Computed values

According to r2SCAN+rVV10, Te69Si31 glass (remark: a learned potential made the glass) has a gravimetric density of 4.454 g/cm³, a Young's modulus E of 16.8 GPa, a mean coordination of 2.67, an average bond length of 2.559 Å and a formation energy relative to the pure elements of 0.0236 eV/atom. According to DFT-r2SCAN, amorphous Si30Te50Se20 (remark: a learned potential made the glass) has a DC dielectric constant of 9.98. At the DFT-r2SCAN level, Si0.63Zr0.23Al0.14O0.65N0.86 glass (remark: a learned potential made the glass) shows a DC dielectric constant of 11.6. According to r2SCAN+rVV10, As38Te33Se29 glass (remark: a learned potential made the glass) has a gravimetric density of 4.961 g/cm³, a Young's modulus E of 16.3 GPa, a mean coordination of 2.42, an average bond length of 2.555 Å and a formation energy relative to the pure elements of 0.0494 eV/atom. At the r2SCAN+rVV10 level, Ta2O5-PbO-TiO2 glass (molar ratio 33.3:33.3:33.3) (remark: a learned potential made the glass) shows a gravimetric density of 6.991 g/cm³, a Young's modulus E of 66.0 GPa, a ⟨CN_cation⟩ of 5.68, an average bond length of 2.104 Å and a formation energy relative to the pure elements of -2.82 eV/atom. According to r2SCAN+rVV10, C58Si33O9 glass (density 2.383 g/cm³) (remark: a learned potential made the glass) has a Young's modulus E of 165 GPa, a mean coordination of 3.33, an average bond length of 1.765 Å, a formation energy relative to the pure elements of 0.0184 eV/atom and a pressure P of -0.47 GPa. According to r2SCAN with HSE06's shift, Nb2O5-HfO2-La2O3 glass (molar ratio 40:40:20) (remark: a learned potential made the glass) has a calculated Tauc-plot optical bandgap of 4.39 eV and a n (λ = 633 nm) of 2.142. According to a learned potential, amorphous Si42.5Al40.5La17 oxide has a specific mass of 3.263 g/cm³, a number density of 72.14 atoms/nm³ and a ⟨CN_cation⟩ of 4.639.